Computed values

crystal  symmetry  system  theory  result
Y2IrNi  Fm-3m  (110) surface, 11.9 Å film  mBEEF  density of states within about 0.2 eV of the Fermi energy 0.558 states/eV per atom
TaHf4N4  I4/m  -  hybrid DFT (HSE06)  density of states within about 0.2 eV of the Fermi energy 0.212 states/eV per atom
Hg2ZnS3  P1  -  DFT (LDA)  formation energy -0.49 eV atom⁻¹
InKS(001)  Cmcm  15.0 Å thick film  DFT (LDA)  CBM depth below vacuum 3.11 eV